First-principles data

We ran transition-state theory on r2SCAN+rVV10 on the reaction Ge2H6(g) → GeH3* + GeH3* (dissociative adsorption) at the two atoms of the upper terrace's last dimer (bare Si and bare Si) on otherwise H-covered Si(001)-2×1 with rebonded SB steps (4.73 nm² cell) (remark: this method missed its lab check on barriers) and found that its common logarithm of the rate constant in s⁻¹ for the adsorbed reactant to cross the barrier at 800 °C is 10.3 and its common logarithm of the rate constant in s⁻¹ for the adsorbed reactant to cross the barrier at 1000 °C is 10.6.